VASP (PBEsol, Makov-Payne) gives vacancy on a fourfold site next to Ta and Sr in HfO₂ at a relative chemical potential Δμ(O) of −1.8 eV a thermal trap depth of the first electron of 1.23 eV, a vertical trap depth of the first electron of 2.41 eV and a U_eff of 0.272 eV.